First-principles data

With HSEsol, we obtain for SrZrN2 (P4/nmm) (constrained to the SrTiN2 lattice) a calculated Eg^dir of 1.981 eV.

Calculations on Pb6CdSe7 (I4/mmm) ((110)-plane biaxial strain: -1%) with AM05 yield a calculated Eg^dir of 0.538 eV.

Calculations on GaAl2P2Sb (I-4m2) ((001) in-plane biaxial strain of +3%, no out-of-plane cell relaxation) with HLE17 yield a calculated Eg^dir of 1.381 eV.

Calculations on KNa2CuO2 (I4/mmm) with DFT (PBEsol) yield a calculated Eg^dir of 2.088 eV.

Calculations on HfHgSe2 (P3m1) with hybrid DFT (HSE06) yield a calculated Eg^dir of 1.064 eV.

Calculations on AgNCO (R-3) (4 GPa) with hybrid DFT (HSE06) yield a calculated Eg^dir of 4.366 eV.

With hybrid DFT (HSE06), we obtain for Ca4Si2Se7S (Pm) (+1.6% biaxial strain in the (100) plane) a calculated Eg^dir of 3.383 eV.

With DFT (r2SCAN), we obtain for KHCl2 (R-3m) (constrained to the TlHCl2 lattice) a calculated Eg^dir of 6.006 eV.

With hybrid DFT (HSE06), we obtain for HfTiGe2O8 (Cmm2) a calculated Eg^dir of 3.605 eV.

Calculations on ordered In0.4Al0.6Sb (Imm2) with DFT (r2SCAN) yield a calculated Eg^dir of 1.143 eV.

With TPSS, we obtain for Cs2GeCl2I2 (I4/mmm) a calculated Eg^dir of 1.819 eV.

With hybrid DFT (HSE06), we obtain for Ga3NAs2 (I-4m2) ((001)-plane biaxial strain: +1.5%) a calculated Eg^dir of 0.372 eV.